Simulation summary

rev-vdW-DF2 gives CH₂OH_ads → CHOH_ads + H_ads on silicon-terminated NbSi₂(101̄2) a C-H bond length in the transition state (breaking bond) of 1.69 Å, a magnitude of the TS imaginary frequency with the slab atoms held fixed of 992 cm^-1, a q_ads(TS), net Bader charge of -0.94 e and an E_ZPE(TS) − E_ZPE(IS) of -0.17 eV.
HSE06 on r²SCAN geometries gives an O atom (neighbours Ga at 1.80 Å (which has 4 O), In at 2.09 Å (5 O), In at 2.23 Å (6 O); 2.73 Å from the defect) at an O vacancy holding two H (charge 0; as two H on metals; the missing O was bonded to 2 In and 1 Zn; nearest metals In at 2.0 Å, Zn at 2.1 Å, In at 2.1 Å, Zn at 3.6 Å and Zn at 3.6 Å) in amorphous InGaZnO4 of low density (5.53 g/cm³) (remark: such values missed their lab check; a learned potential made the glass) a ¹⁷O quadrupolar coupling constant C_Q of 4.28 MHz and an asymmetry η_Q of the quadrupole coupling tensor of 0.67.
scalar-relativistic r²SCAN predicts that an isolated pair of neutral Ni and Os atoms (lowest electronic state found) has an energy separation of the two lowest-lying electronic configurations found at an internuclear distance of 1.2 Å of 0.40 eV, an energy separation of the two lowest-lying electronic configurations found at an internuclear distance of 1.3 Å of 0.38 eV, an energy separation of the two lowest-lying electronic configurations found at an internuclear distance of 1.4 Å of 0.02 eV, an energy separation of the two lowest-lying electronic configurations found at an internuclear distance of 1.5 Å of 0.41 eV, an energy separation of the two lowest-lying electronic configurations found at an internuclear distance of 1.6 Å of 0.60 eV and an energy separation of the two lowest-lying electronic configurations found at an internuclear distance of 1.8 Å of 0.36 eV.
HSE06-D3(BJ)//r²SCAN+rVV10 predicts that the reaction [C2H5O]* + MoF6 → F* + [C2H5O]MoF5 at a full inhibitor layer of ethanol (bound by EtOH + OH* → C2H5O* + H2O; 5.4 per nm²) on amorphous Al₂O₃ surface with an OH density of 7.2 nm⁻² (1.11 nm² supercell) (remark: not checked against measurements; one patch of a glass that a learned potential made; the slab has a lower form) has an energy change of reaction from isolated reactants to adsorbed products of -1.62 eV and an overall energy change of reaction from isolated reactants to isolated products of -0.84 eV.
HSE06 on r²SCAN geometries predicts that a Zn atom (bonded to 4 O; 3.98 Å from the defect) at interstitial H (charge -1; as H on metal; nearest metals Zn at 1.7 Å, Zn at 1.8 Å, Zn at 2.4 Å, Zn at 2.6 Å and Zn at 2.6 Å) in amorphous oxide with a metal composition of In:Ga:Zn = 1:1:4 (remark: such values missed their lab check; a learned potential made the glass; usually not the lowest form at this charge) has a ⁶⁷Zn quadrupole coupling C_Q (eQV_zz/h) of -20.0 MHz.
transition-state theory on rev-vdW-DF2//r²SCAN+rVV10 gives the reaction MoOCl4 → MoOCl3* + Cl* at a full inhibitor layer of butylphosphonic acid (bound by BuPO3H2 → PC4H10O3* + ½ H2; 5.6 per nm²), less one molecule per cell, on bare TiN(100) (1.78 nm² cell, gas at 10 Pa) (remark: not checked against measurements; a product has no bond to the surface, and might desorb; each molecule is taken to wait as the bound ion; from a constrained structure, not a true saddle; its electronic state is in doubt; the adsorbed precursor is ionized, so this holds only at about one per cell; the product can fall back, so it assumes a further step that takes 1 s; with estimated vibrations) a log10 of the net rate per site in s⁻¹ at 250 °C, ignoring competing reactions of -0.9, a log10 of the net rate per site in s⁻¹ at 400 °C, ignoring competing reactions of -3.6 and a log10 of the net rate per site in s⁻¹ at 550 °C, ignoring competing reactions of -5.6.
rev-vdW-DF2 + harmonic transition-state theory gives C penetration into stepped Ir(211) (starting at the energetically preferred surface site and ending at the preferred site in the first 2.15 Å below the surface, 1.4 C atoms/nm²) a log₁₀(k/s⁻¹) at 200 °C of 0.0, a log₁₀(k/s⁻¹) at 300 °C of 2.3 and a log₁₀(k/s⁻¹) at 400 °C of 3.9.
r²SCAN+rVV10 predicts that free-standing 2H-WS₂ monolayer containing Ru_W beside V_S (remark: not checked against measurements) has a pairing energy (> 0 is attractive) for neutral defects of 1.67 eV.
r²SCAN ΔSCF predicts that a complex of a H interstitial defect and a Cl atom occupying a C lattice site in 4H-SiC (P6₃mc, #186) (4H polytype, charge 0, on the C site with 4 Si at 1.88 to 1.90 Å, atom: C with 4 Si at 1.83 to 1.91 Å, 3.1 Å from the defect) (remark: such values missed their lab check) has a carbon 1s core-electron binding energy minus its value at the same site in the defect-free lattice of 0.40 eV, a C 1s XPS chemical shift vs. the mean of all carbon sites in the defect-free crystal of 0.38 eV, a C 1s initial-state CLS vs. the equivalent site in defect-free bulk of 0.42 eV and a screening contribution to the C 1s binding-energy shift with respect to the corresponding site in the pristine crystal of -0.02 eV.
RPBE gives an O vacancy near the interface of amorphous Al₂O₃ on cubic bixbyite In₂O₃(001) (2.4 Å into the bixbyite In2O3 from interface 1, total charge 0, reaction: the O vacancy + H2 → 2 H on its cations) (remark: one path at one site in one model; not checked against measurements) a formation energy of the initial state from the neutral site and gas-phase H₂ of 2.15 eV and a saddle-point energy relative to the neutral site and H₂ at infinite separation of 2.63 eV.
optB88-vdW//r²SCAN+rVV10 gives pivalic acid adsorbed on methyl-terminated amorphous SiO₂ with residual OH (2.8 Si-CH₃ and 1.4 OH per nm²), a model of SiOCH (1.45 nm² supercell) (remark: not checked against measurements; one patch of a glass that a learned potential made; the slab may have a lower form) an adsorption energy for molecular (undissociated) adsorption, negative if favorable of -1.05 eV.
detailed balance with unit sticking on RPBE//rev-vdW-DF2 predicts that SiF₂ adsorbed on the silicon-terminated (021) face of the C49 polymorph of TiSi₂ (a axis shortest, b axis longest) (remark: the same calculation in rev-vdW-DF2 missed its lab check on binding energies) has a log10 of the desorption rate constant in s⁻¹ at 200 °C of 1.7, a log10 of the desorption rate constant in s⁻¹ at 300 °C of 4.3 and a log10 of the desorption rate constant in s⁻¹ at 400 °C of 6.1.
r²SCAN+rVV10 predicts that a free-standing (101) film of 6 cation layers cut from tetragonal (P42/nmc) HfO2 (indexed on a 3.6 × 3.6 × 5.2 Å cell, bare, doped with 2 Sc for Hf and 1 O vacancy per 45 Å² cell, dopants in the outermost cation layer) (remark: not checked against measurements; includes the doped film's leaving its phase) has a solution energy (taking up bixbyite Sc2O3 and giving off monoclinic HfO2) of -0.620 eV per Sc and a doping-induced shift of the dopant-side vacuum level relative to the far-side vacuum level of 1.97 eV.
optB88-vdW//rev-vdW-DF2 gives H(ads) on Rh(111) precovered with C5H5 at 2.5 groups/nm² (surface cell area 1.57 nm²) (remark: the same calculation in rev-vdW-DF2 missed its lab check on clean surfaces) a formation energy w.r.t. H₂ gas of -0.39 eV.
ωB97M-V//ωB97X-D3(BJ) gives the oxidative addition step from Ru(dmbd)(CO)₂ and SiH₂Cl₂ to Ru(SiH₂Cl)(dmbd)Cl(CO)₂ (gas phase) (dmbd: 2,3-dimethylbutadiene) a κ_Eckart (highest TS, 100 °C) of 1, a κ_Eckart (highest TS, 200 °C) of 1, a κ_Eckart (highest TS, 300 °C) of 1 and a κ_Eckart (highest TS, 400 °C) of 1.
ωB97M-V//ωB97X-D3(BJ) predicts that electron-impact ion-pair formation from gas-phase ZnBr₂ giving ZnBr⁺ and Br⁻ (remark: not checked against measurements) has a thermodynamic threshold (T = 0 K) of 9.19 eV.
scalar-relativistic PBE0 predicts that an isolated neutral Mo–Mo atom pair (lowest state found, E(AB) − E(A) − E(B)) (remark: not checked against measurements) has a V(r = 0.3 Å) of 10523.9 eV, a V(r = 0.35 Å) of 7155.3 eV, a V(r = 0.4 Å) of 5079.5 eV, a V(r = 0.45 Å) of 3560.0 eV, a V(r = 0.5 Å) of 2562.1 eV and a V(r = 0.6 Å) of 1440.9 eV.
harmonic transition-state theory on RPBE//rev-vdW-DF2 predicts that the surface reaction BI₃_ads → BI₂_ads + I_ads on Mo(110) with 23.2 × 10¹⁴ cm⁻² of preadsorbed B (surface cell area 1.12 nm²) (remark: an adsorbed state may be short-lived) has a log10(k_1/s⁻¹), forward step, T = 200 °C of 11.7, a log10(k_1/s⁻¹), forward step, T = 300 °C of 11.8 and a log10(k_1/s⁻¹), forward step, T = 400 °C of 11.9.
RPBE//rev-vdW-DF2 predicts that the reaction CCC* → C2* + C* on Si-terminated ZrSi2(021) (axes c < a < b) (remark: not checked against measurements) has a reaction energy for separately adsorbed reactants and products of 0.04 eV.
B3LYP-D4/C-PCM gives the third transition state in the aqueous cleavage of the Si-O bond of Si(OSiH3)2(OH)-OSiH3 (a cluster model of SiO2) by HF with H3PO4 (3 further explicit waters, etchant at 1 mol/L, its parts already together, associative path; at this point: Si-O breaks) a Si-O bond distance (bond to the leaving group) of 2.274 Å and a magnitude of the imaginary vibrational frequency of 122 cm^-1.
rev-vdW-DF2 predicts that N(CH₃)₂ adlayer on the Al/Co-terminated CoAl(110) surface (surface cell area 0.91 nm²) (remark: the surface itself rearranges; at best metastable in rev-vdW-DF2; a forced packing, past saturation) has a surface work function at 8.8 adsorbates/nm² of 3.46 eV and an average Bader charge per adsorbate at a coverage of 8.8 nm⁻² of -0.81 e.
r2SCAN gives a Co atom occupying a B lattice site in TaB₂ (P6/mmm, #191) (remark: not checked against measurements; the ideal crystal is unstable in this method) a dissolution energy of Co with elemental bulk Co and B as reference states of -0.51 eV.
HSE06 on r²SCAN geometries predicts that an O atom (bonded to 3 In and 1 Ga at 1.90 to 2.38 Å) in amorphous oxide with a metal composition of In:Ga:Zn = 3:1:2 (defect-free quenched configuration #2) (remark: such values missed their lab check; a learned potential made the glass; the sign means little, as η is near 1) has a ¹⁷O quadrupolar coupling constant C_Q of -3.40 MHz.
rev-vdW-DF2 gives the reaction Ru(Me-amd)2(CO)2(g) + 4 Zn(C2H5)2(g) → Ru(s) + 4 Zn(g) + 10 C2H4(g) + 4 HCN(g) + 2 CO(g) + 7 H2(g) (Me-amd: N,N'-dimethylacetamidinate) (remark: this method missed its lab check, putting depositions too far uphill) a ΔE_el for the reaction of 18.17 eV, a Δ_rG at 200 °C, p_i = 1 bar for every gas of 1.81 eV, a Δ_rG at 300 °C, p_i = 1 bar for every gas of -1.10 eV and a Δ_rG at 400 °C, p_i = 1 bar for every gas of -4.01 eV.